[B2GP-PLYP-D3(BJ)//ωB97X-D3(BJ)] the gas-phase dissociation GeEt2 → GeEt + C2H5 (remark: not checked against measurements): bond dissociation energy at 0 K = 2.52 eV
[ωB97M-V//ωB97X-D3(BJ)] the gas-phase dissociation YCl3(NHMe2) → YCl2(NHMe2) + Cl (remark: not checked against measurements): bond dissociation energy at 0 K = 5.80 eV
[ωB97M-V//ωB97X-D3(BJ)] the gas-phase dissociation PCl2(SMe) → PCl(SMe) + Cl (remark: not checked against measurements): bond dissociation energy at 0 K = 3.37 eV
[B2GP-PLYP-D3(BJ)//ωB97X-D3(BJ)] gas-phase dissociation BMe2(AsH3) → BMe2 + AsH3 (remark: not checked against measurements; the neutral has a lower form): bond dissociation energy at 0 K = 0.47 eV
[B2GP-PLYP-D3(BJ)//ωB97X-D3(BJ)] gas-phase dissociation AlMeBr → AlBr + CH3 (remark: not checked against measurements): bond dissociation energy at 0 K = 1.45 eV
[ωB97M-V//ωB97X-D3(BJ)] the gas-phase dissociation SiF(OMe)2 → Si(OMe)2 + F (remark: not checked against measurements): bond dissociation energy at 0 K = 4.35 eV
[ωB97M-V//ωB97X-D3(BJ)] the gas-phase dissociation CH2CHO → CH2=C=O + H, parent molecule: vinoxy radical (remark: not checked against measurements): bond dissociation energy at 0 K = 1.49 eV
[r²SCAN-D4//ωB97X-D3(BJ)] gas-phase dissociation ZnCl(StBu) → ZnCl + StBu (remark: not checked against measurements): bond dissociation energy at 0 K = 3.33 eV
[r²SCAN-D4//ωB97X-D3(BJ)] gas-phase dissociation InMe3(CO) → InMe2(CO) + CH3 (remark: not checked against measurements): bond dissociation energy at 0 K = 2.45 eV
[ωB97M-V//ωB97X-D3(BJ)] gas-phase dissociation ZrCl3(OMe) → ZrCl3 + OCH3 (remark: not checked against measurements): bond dissociation energy at 0 K = 4.94 eV
[CCSD(T)//ωB97X-D3(BJ)] gas-phase dissociation AlMe2Ph → AlMePh + CH3 (remark: not checked against measurements): bond dissociation energy at 0 K = 3.58 eV
[B2GP-PLYP-D3(BJ)//ωB97X-D3(BJ)] gas-phase bond fission of S(O)H₂ yielding S(O)H + H (remark: not checked against measurements): bond dissociation energy at 0 K = 2.32 eV
[ωB97M-V//ωB97X-D3(BJ)] gas-phase dissociation SiH3Ph → SiH3 + Ph (remark: not checked against measurements): bond dissociation energy at 0 K = 4.20 eV
[PBE0-D3(BJ)//ωB97X-D3(BJ)] gas-phase dissociation InH2(OEt) → InH2 + OEt (remark: not checked against measurements; a structure keeps a stray imaginary mode): bond dissociation energy at 0 K = 3.11 eV
[r²SCAN-D4//ωB97X-D3(BJ)] the gas-phase dissociation Y(OH)2 → Y(OH) + OH (remark: not checked against measurements): bond dissociation energy at 0 K = 5.26 eV
[ωB97M-V//ωB97X-D3(BJ)] gas-phase dissociation BH2(NMe2) → BH2 + NMe2 (remark: not checked against measurements): bond dissociation energy at 0 K = 5.69 eV
[r²SCAN-D4//ωB97X-D3(BJ)] gas-phase dissociation CrO2H(OiPr) → CrO2(OiPr) + H (remark: not checked against measurements; the double hybrid and the other functionals disagree): bond dissociation energy at 0 K = 2.46 eV
[B2GP-PLYP-D3(BJ)//ωB97X-D3(BJ)] bond scission in a free Mo(CF₃)Cl₅ molecule to form MoCl₅ and CF₃ (remark: not checked against measurements): bond dissociation energy at 0 K = 0.60 eV
[ωB97M-V//ωB97X-D3(BJ)] gas-phase dissociation SH(NEt2) → SH + NEt2 (remark: not checked against measurements): bond dissociation energy at 0 K = 2.51 eV
[ωB97M-V//ωB97X-D3(BJ)] the gas-phase dissociation Mn(O2CH)2 → Mn(O2CH) + O2CH (remark: not checked against measurements): bond dissociation energy at 0 K = 5.03 eV
[r²SCAN-D4//ωB97X-D3(BJ)] gas-phase bond fission of ReS₂ yielding ReS + S (remark: not checked against measurements; a ground state's spin is unsure): bond dissociation energy at 0 K = 5.28 eV
[r²SCAN-D4//ωB97X-D3(BJ)] gas-phase bond fission of BF₂(OH) yielding BF(OH) + F (remark: not checked against measurements): bond dissociation energy at 0 K = 7.07 eV
[r²SCAN-D4//ωB97X-D3(BJ)] gas-phase bond fission of SiBr₂I yielding SiBr₂ + I (remark: not checked against measurements): bond dissociation energy at 0 K = 1.72 eV
[PBE0-D3(BJ)//ωB97X-D3(BJ)] gas-phase bond fission of RuOI yielding RuI + O (remark: not checked against measurements; a ground state's spin is unsure): bond dissociation energy at 0 K = 4.64 eV